Computed values

tetragonal Pd₅Au₂Cu [I4/mmm], neutral Cu-on-Au antisite, 32-atom supercell by r²SCAN+SOC → electronic DOS in a window of about ±0.4 eV centered on the Fermi energy 0.947 states/eV per atom
ScCu2O4 [C2/c], La substituting for Sc, 1 in 4 by vdW-DF2 (remark: doubtful: it includes the strain energy of another functional's geometry) → energy of substitution -0.31 eV
NaAg2Cl3 [I4/mmm], (001) surface, 16.4 Å film by hybrid DFT (HSE06) → surface energy 0.13 J/m^2
cubic MoZn₃ [Pm3̄m], neutral Zn-site vacancy, 32-atom simulation cell, Zn-rich chemical potentials by hybrid DFT (HSE06) (remark: doubtful: it includes the strain energy of another functional's geometry) → formation energy E_f 2.14 eV
orthorhombic Mn₅Co [Cmmm], (100) slab, film thickness 5.2 Å by DFT (PBEsol) (remark: doubtful) → average nearest-neighbor distance 2.385 Å, film thickness (nucleus to nucleus) 3.637 Å, closest atom–atom distance 2.362 Å
orthorhombic MgCu₂O₄ [Imma] by DFT (PBEsol) → cell length a 5.809 Å, unit-cell parameter b 5.848 Å, lattice parameter c 8.206 Å
tetragonal Pd₅Zn₂Al [I4/mmm], (100) slab, film thickness 6.0 Å by hybrid DFT (HSE06) (remark: doubtful: it includes the strain energy of another functional's geometry) → surface energy 1.40 J/m^2
trigonal ZrCrGe [P31m], neutral Zr-site vacancy, 27-atom supercell by DFT (r2SCAN) → mean radial shift ⟨Δr⟩ of the defect's first neighbours (negative if inward) -0.009 Å, maximum change in position of a host atom 0.197 Å